compound & symmetry & case & theory & remark & work function φ [eV] \\
\hline
N$_{3}$YZr$_{2}$ & I4/mmm & (001) slab, d$_{slab}$ = 7.0 Å & r²SCAN+D3(BJ) & doubtful & 2.37 \\
Cr$_{2}$N$_{2}$TiW & P4mm & (110) slab, d$_{slab}$ = 8.3 Å & PBEsol & - & 4.01 \\